With rVV10, we obtain for Sn<sub>2</sub>ZrS<sub>4</sub>Se<sub>2</sub> [Cm] (under biaxial strain of -0.75% in the (010) plane) a volume per atom of 24.6 Å3/atom.
With DFT (r2SCAN), we obtain for AlIn<sub>2</sub>P<sub>2</sub>Sb [P3m1] (in the In<sub>2</sub>GaP<sub>2</sub>Sb lattice) (remark: without LO-TO splitting) a highest-frequency Γ mode without LO–TO splitting of 352 cm-1.
With HISS, we obtain for ZrPSe [Immm] a volume per atom of 19.0 Å3/atom.
Calculations on Sn<sub>3</sub>Cu<sub>2</sub>La [P6/mmm] with hybrid DFT (HSE06) yield a lowest zone-center optical phonon frequency (negative if imaginary) of -35.24 cm-1.
Calculations on Y2GaSi2 [Immm] with DFT (LDA) yield a mean density of states in a window of roughly ±0.2 eV centred on E<sub>F</sub> of 0.500 states/eV per atom.
With DFT (r2SCAN), we obtain for ordered In<sub>0.25</sub>Ga<sub>0.5</sub>Al<sub>0.25</sub>P [I-4] a C<sub>33</sub> of 127.6 GPa, a C<sub>44</sub> of 63.70 GPa, a Voigt-Reuss-Hill Poisson ratio ν<sub>VRH</sub> of 0.253, a Vickers hardness (empirical model) of 7.496 GPa, a longitudinal sound speed in the polycrystalline material of 6.198 km/s and a shear sound speed (polycrystalline) of 3.566 km/s.
With SevenNet-0+D3(BJ) (machine-learned potential), we obtain for ScSb<sub>2</sub>Se<sub>2</sub>S<sub>2</sub>Br [C2/m] a lowest zone-center optical phonon frequency (negative if imaginary) of 39.54 cm-1.
With hybrid DFT (HSE06), we obtain for ordered SbP<sub>0.5</sub>As<sub>1.5</sub>Ga [Pmm2] a lowest zone-center optical phonon frequency (negative if imaginary) of -92.66 cm-1.